Computed values

At the r2SCAN+rVV10 level, NiSc7Br12 (R-3) shows an effective density of states in the valence band at 300 K of 1.3e+20 cm⁻³, a VB1–VB2 splitting in the spin channel of the VBM of 0.38 eV and an energy separation between the spin-up and spin-down valence-band maxima of 0.46 eV.